Computed values

Q: What does r2SCAN+U give for monoclinic Sc₂GaTiO₅ (space group Cm, No. 8)?
A: The E_hull (compound itself excluded from the hull) is 43 meV per atom.

Q: What does r2SCAN give for orthorhombic LiBa₃RuNb₄O₁₅ (space group Pmc2₁, No. 26)?
A: The E_hull (compound itself excluded from the hull) is 41 meV per atom, the cohesive energy Ec is 6.28 eV per atom and the electronic density of states at the Fermi level N(EF) is 0.05 per eV per atom.

Q: What does r2SCAN+rVV10 give for rhombohedral ScTeI₇ (space group R3̄, No. 148)?
A: The E_hull (compound itself excluded from the hull) is 24 meV per atom and the cohesive energy Ec is 2.56 eV per atom.

Task: estimate the r2SCAN result for LiMnAl2 (space group P4/mmm).
Answer: E_hull (compound itself excluded from the hull) 51 meV per atom and electronic density of states at the Fermi level N(EF) 0.38 per eV per atom

Task: estimate the r2SCAN result for cubic Nb₆WBi (space group Pm3̄, No. 200).
Answer: E_hull (compound itself excluded from the hull) 33 meV per atom and electronic density of states at the Fermi level N(EF) 0.74 per eV per atom

Q: What does r2SCAN+U give for tetragonal FeF₅ (space group I4₁md, No. 109)?
A: The E_hull (compound itself excluded from the hull) is 26 meV per atom.

Task: estimate the r2SCAN result for Ni2WAl (space group P-1).
Answer: E_hull (compound itself excluded from the hull) 69 meV per atom and electronic density of states at the Fermi level N(EF) 0.42 per eV per atom

Task: estimate the r2SCAN result for rhombohedral YMgAuO₃ (space group R3̄m, No. 166).
Answer: E_hull (compound itself excluded from the hull) 84 meV per atom

Q: What does r2SCAN+U give for orthorhombic NaTlRhMo₂O₃(PO₄)₃ (space group Pmmn, No. 59)?
A: The E_hull (compound itself excluded from the hull) is 53 meV per atom.

Task: estimate the r2SCAN+rVV10 result for rhombohedral CdSn₂As₂ (space group R3̄m, No. 166) (remark: with spin-orbit coupling).
Answer: E_hull (compound itself excluded from the hull) 43 meV per atom

Task: estimate the r2SCAN result for orthorhombic Ni₂NbSi (space group Pmn2₁, No. 31).
Answer: E_hull (compound itself excluded from the hull) 79 meV per atom and electronic density of states at the Fermi level N(EF) 0.65 per eV per atom

Q: What does r2SCAN give for monoclinic Sr₂ZnI₆ (space group P2₁/c, No. 14)?
A: The E_hull (compound itself excluded from the hull) is 3 meV per atom.

Task: estimate the r2SCAN+rVV10 result for orthorhombic HfZr₂Se₄ (space group Pnnm, No. 58).
Answer: E_hull (compound itself excluded from the hull) 58 meV per atom and electronic density of states at the Fermi level N(EF) 0.36 per eV per atom

Q: What does r2SCAN+rVV10 give for cubic AgAt (space group F4̄3m, No. 216) (remark: with spin-orbit coupling)?
A: The E_hull (compound itself excluded from the hull) is 79 meV per atom.

Q: What does r2SCAN+rVV10 give for Ni3PdSb3 (space group R-3m)?
A: The E_hull (compound itself excluded from the hull) is 25 meV per atom.

Q: What does r2SCAN+rVV10 give for Hf3S5 (space group P-1)?
A: The E_hull (compound itself excluded from the hull) is -5 meV per atom and the electronic density of states at the Fermi level N(EF) is 0.21 per eV per atom.

Task: estimate the r2SCAN+rVV10 result for monoclinic Tl₂HgCd₃Te₅ (space group Cm, No. 8).
Answer: E_hull (compound itself excluded from the hull) 27 meV per atom and cohesive energy Ec 2.38 eV per atom

Q: What does r2SCAN+rVV10 give for trigonal Ni₄AlPSe₄ (space group P3̄m1, No. 164)?
A: The E_hull (compound itself excluded from the hull) is 32 meV per atom.

Task: estimate the r2SCAN result for orthorhombic Sr₂GeO₃ (space group Pnma, No. 62).
Answer: E_hull (compound itself excluded from the hull) 29 meV per atom

Q: What does r2SCAN+U give for monoclinic Mn₂O(PO₄) (space group C2/c, No. 15)?
A: The E_hull (compound itself excluded from the hull) is 21 meV per atom.

Q: What does r2SCAN+rVV10 give for triclinic GaCrGeS₅ (space group P1, No. 1)?
A: The E_hull (compound itself excluded from the hull) is 17 meV per atom.

Task: estimate the r2SCAN+U result for SrCuO2 (space group P6/mmm).
Answer: E_hull (compound itself excluded from the hull) 332 meV per atom

Q: What does r2SCAN give for cubic Mn₂ZnAl (space group Fm3̄m, No. 225)?
A: The E_hull (compound itself excluded from the hull) is 44 meV per atom and the electronic density of states at the Fermi level N(EF) is 0.50 per eV per atom.

Task: estimate the r2SCAN+rVV10 result for monoclinic PdGeSb₂S₆ (space group C2/m, No. 12).
Answer: E_hull (compound itself excluded from the hull) 60 meV per atom